Simulation summary

| Formula | Case | Theory | Remark | Result |
|---|---|---|---|---|
| F migration toward the Al/Co-terminated (110) face of CoAl from just beneath it | the most weakly bound atom of an adsorbed layer of 10.3 F atoms/nm² (7 per cell), with the others left on the surface, from its most stable site 2.15 to 4.3 Å deep to that on the surface | RPBE on rescaled rev-vdW-DF2 geometries | not checked against measurements; the saddle leads to a state with another adatom moved; not the effective barrier, as the route passes a lower minimum that would trap the atom | ETS − EIS without zero-point energy 0.04 eV |
| α-cristobalite SiO2(101) with 4.9 single silanols per nm² | etch step (*NH)2(*O)SiF + H(g) → (*NH)2SiHF + *O• (H• breaking the Si-O back bond, from the Si side; NH in place of two of the site's O neighbours), 1.63 nm² cell | transition-state theory on r²SCAN+rVV10 | this method missed its lab check on barriers; a lower path may exist; semilocal DFT tends to lower or remove radicals' barriers; the saddle may be that of another motion | log10 reaction rate (s⁻¹ per free site, from gas, 1 Torr, 25 °C) -32.0; log10 reaction rate (s⁻¹ per free site, from gas, 1 Torr, 250 °C) -16.1; log10 reaction rate (s⁻¹ per free site, from gas, 1 Torr, 600 °C) -7.7 |
| H_i in a-InGaSnZnO (In:Ga:Sn:Zn = 2:1:1:2) | 145-atom sample no. 3 | HSE06 (relaxed in HSE06) + transition-state theory with r²SCAN prefactors | a learned potential made the glass; the activation energy is too high, to judge by measurements on In-Ga-Zn oxides | effective activation energy of defect diffusion, charge state +1, 100 to 400 °C 0.99 eV; log10 of the diffusion pre-exponential factor D0 in cm²/s, charge state +1, 100 to 400 °C -1.6 |
| cubic zinc selenide | Si-on-Zn substitution, charge +2, no free-carrier scattering | PBEsol (partly with r²SCAN force constants) + T-matrix and Boltzmann transport | the same calculation in r2SCAN missed its lab check on dopants that give free carriers; the defect's scattering is probably a little low | n_defect for a 10% reduction in κL at 300 K 3.6e+19 cm^-3; n_defect for a 50% reduction in κL at 300 K 6.4e+20 cm^-3 |